O6 Pb2 Sb1 Sc1 (Imm2, no. 44) ((100) in-plane biaxial strain of -0.8%) was studied in PBE, where its cell volume per atom equals 13.8 A^3/atom.
Within LDA, a sheet of Mo2Se3Te (remark: doubtful) is found to have an electron affinity (EA) of 4.36 eV.
Within r²SCAN, rock-salt YSe (Fm-3m) (+1.2% biaxial strain in the (001) plane) (remark: without LO-TO splitting) is found to have a highest optical phonon frequency at Γ of 211 cm-1.
Within r²SCAN, β1-trinickel silicide is found to have an incompressibility of 237 GPa.